Computed values

According to detailed balance with unit sticking on RPBE//rev-vdW-DF2, MoO2Cl2(ads) on Mo(110) (remark: the same calculation in rev-vdW-DF2 missed its lab check on binding energies) has a log10 of the desorption rate constant in s⁻¹ (200 °C) of -12.0, a log10 of the desorption rate constant in s⁻¹ (300 °C) of -6.7 and a log10 of the desorption rate constant in s⁻¹ (400 °C) of -3.1.

At the detailed balance with unit sticking on r2SCAN+rVV10//rev-vdW-DF2 level, SiO/MoSi2(10-11) (hexagonal phase, Si termination) (remark: the same calculation in rev-vdW-DF2 missed its lab check on binding energies) shows a log10 of the desorption rate constant in s⁻¹ (200 °C) of -15.3, a log10 of the desorption rate constant in s⁻¹ (300 °C) of -9.8 and a log10 of the desorption rate constant in s⁻¹ (400 °C) of -5.9.

At the detailed balance with unit sticking on r2SCAN+rVV10//rev-vdW-DF2 level, Ru(dmbd)(CO)3 adsorbed on Ru(0001) (dmbd: 2,3-dimethylbutadiene) (remark: the same calculation in rev-vdW-DF2 missed its lab check on binding energies; a ligand is bound by another atom than usual; some starts fell apart, so it may be short-lived) shows a log10 of the desorption rate constant in s⁻¹ (200 °C) of -26.7, a log10 of the desorption rate constant in s⁻¹ (300 °C) of -18.5 and a log10 of the desorption rate constant in s⁻¹ (400 °C) of -12.8.